formula & space group & functional & energy separation ΔE to the next valence band [eV] \\
\hline
AgBO2 (silver metaborate) & C2/m, #12 & r2SCAN & 0.53 \\
Rb2PdS2 & Immm & r2SCAN+rVV10 & 0.50 \\
ordered In0.25Al0.75N & Cm, #8 & r2SCAN & 0.16 \\
Li2CaTiO4 & I-42m & r2SCAN & 0.25 \\
RbKPb2As2 & P3m1 & r2SCAN+rVV10 & 0.55 \\
Rh2BaO4 & Pmmn, #59 & r2SCAN & 0.00 \\
Y2CI2 & P-3m1, #164 & r2SCAN+rVV10 & 0.00 \\
Sr3NaBr7 & Cmcm, #63 & r2SCAN+rVV10 & 0.00 \\
BiLi6CsO6 & R-3m, #166 & r2SCAN & 0.12 \\
KCl2 & C2/m, #12 & r2SCAN+rVV10 & 0.00 \\
Cs2RbI3 & P-3m1 & r2SCAN+rVV10 & 0.00 \\
C8H4Br3N & P21/c & r2SCAN+rVV10 & 0.00 \\
AlZnAg2F7 & Imma, #74 & r2SCAN & 0.00 \\
TeSe & P2_12_12_1, #19 & r2SCAN+rVV10 & 0.00 \\
NbCs2SCl5 & I4mm, #107 & r2SCAN+rVV10 & 0.00 \\
ZnMg2BN3 & P6_3/mmc, #194 & r2SCAN & 0.00 \\